First-principles data

Compound; Symmetry; Functional; Calculated density [g/cm^3]; avg. NN distance rNN [Å]; Lattice constant a [Å]; Lattice parameter b [Å]; c lattice constant [Å]; Average distance between Mg and its 12 nearest neighbours [Å]
Mg₂CdY₃PtCu₂; Amm2; r2SCAN; 6.479; 2.824; 4.103; 12.66; 7.398; 3.102